DFT results

CeMgPd (space group P-62m, No. 189)
functional: r²SCAN+rVV10
formation enthalpy: -0.56 eV atom⁻¹

Ca2RhZn3 (space group R-3m, No. 166)
functional: r²SCAN+rVV10
formation enthalpy: -0.40 eV atom⁻¹

Hf2Be2Tl (space group P4/mbm, No. 127)
functional: DFT-r2SCAN
formation enthalpy: -0.17 eV atom⁻¹

Mg24Zn7NiTe32 (space group R3m)
functional: r²SCAN+rVV10
formation enthalpy: -0.87 eV atom⁻¹